dissociation step *Ru(C2H5)(CO)2 → *Ru(CO)2 + *C2H5 on the (10-11) facet of Ru / r2SCAN+rVV10//rev-vdW-DF2 (remark: this method puts whole depositions too far uphill) / reaction energy (each species adsorbed separately): -0.28 eV
the reaction cyclo[C(CCH)CHCHCHCHCH]* → cyclo[C(CCH)CCHCHCHCH]* + H* on Mo(110) / RPBE//rev-vdW-DF2 (remark: not checked against measurements) / reaction energy (each species adsorbed separately): 0.20 eV